{"compound": "Al2Mo", "space_group": "No. 141", "system": "+2% biaxial strain parallel to (001)", "method": "LDA", "density of electronic states g(E) within roughly 0.4 eV on either side of the Fermi level [states/eV per atom]": 0.806}
{"compound": "NbZr2HfO8", "space_group": "No. 115", "system": "-0.75% biaxial strain parallel to (001)", "method": "LDA", "remark": "doubtful: the average over energy may be far from the value at the Fermi level itself, and can even change the other way", "density of electronic states g(E) within roughly 0.4 eV on either side of the Fermi level [states/eV per atom]": 0.260}
{"compound": "NbMo3S8", "space_group": "Imm2", "system": "-0.5% biaxial strain in the (001) plane", "method": "r2SCAN+rVV10", "remark": "doubtful", "density of electronic states g(E) within roughly 0.4 eV on either side of the Fermi level [states/eV per atom]": 0.228}
{"compound": "Pt3Fe", "space_group": "No. 123", "system": "-1.6% [001] uniaxial strain", "method": "PBEsol", "density of electronic states g(E) within roughly 0.4 eV on either side of the Fermi level [states/eV per atom]": 0.938, "maximum spin magnetic moment on a single atom [μ_B]": 3.221, "ΔE vs. the undeformed cell [meV atom⁻¹]": 2.277, "σ_uniaxial (tensile > 0) [GPa]": -3.023, "measured": "unstrained Pt3Fe (phase not stated): ordered moment 3.3 μB (for Fe)"}
{"compound": "ZnMg14Sb", "space_group": "No. 187", "method": "PBEsol", "density of electronic states g(E) within roughly 0.4 eV on either side of the Fermi level [states/eV per atom]": 0.403}
{"compound": "Ni5CuAl6", "space_group": "Cmmm", "method": "LDA", "density of electronic states g(E) within roughly 0.4 eV on either side of the Fermi level [states/eV per atom]": 0.345}
{"compound": "W2Hf2PbS6", "space_group": "No. 123", "method": "PBEsol", "density of electronic states g(E) within roughly 0.4 eV on either side of the Fermi level [states/eV per atom]": 0.341}
{"compound": "Ni6PtFe", "space_group": "No. 63", "system": "+1.5% biaxial strain parallel to (010)", "method": "PBEsol", "density of electronic states g(E) within roughly 0.4 eV on either side of the Fermi level [states/eV per atom]": 1.183, "spin polarization P close to the Fermi level [%]": -53.59, "maximum spin magnetic moment on a single atom [μ_B]": 2.872, "ΔE vs. the undeformed cell [meV atom⁻¹]": 6.618, "⟨σ_∥⟩ (tension positive) [GPa]": 6.156}